First-principles data

| Compound | Space group | System | Method | Result |
|---|---|---|---|---|
| MnInAlS₄ | R3m, rhombohedral | - | r²SCAN+rVV10 | V/N 21.9 A^3/atom |
| Ti₂SnO₆ | P3̄1m, trigonal | - | DFT-HSE06 | a-axis lattice thermal conductivity at 300 K (BTE, HSE06) 7.89 W/(m K); lattice thermal conductivity along the b axis at 300 K from the Boltzmann transport equation with HSE06 7.89 W/(m K); lattice thermal conductivity along the c axis at 300 K (BTE, HSE06) 7.56 W/(m K); Λ50 at 300 K (phonon BTE, HSE06) 83.6 nm; mean phonon thermal conductivity κph at 300 K for isotopically pure material (Boltzmann transport, HSE06) 7.83 W/(m K); relative weight of the four-phonon channel in the scattering of phonons that carry heat, from HSE06-based Boltzmann transport at 300 K 12.9 % |
| MgZnSeS | P3m1, trigonal | - | DFT-HSE06 | calculated Eg (direct) 3.13 eV |
| DyTiFe₅Co₆(001) | Imm2, orthorhombic | - | DFT-r2SCAN | surface formation energy 2.25 J/m2 |
| CaCo₂O₄ | Pmmn, orthorhombic | - | r²SCAN+U | formation energy from the elements -1.88 eV per atom |
| HoMg₂Co₉ | R3̄m, rhombohedral | - | DFT-r2SCAN | V/N 13.4 A^3/atom |
| BiNiIO₆ | P3̄1c, trigonal | - | DFT-r2SCAN | bulk modulus 140 GPa |
| La3Pd2Sn3 | Cmcm | (170) surface | DFT-r2SCAN | surface formation energy 0.90 J/m2 |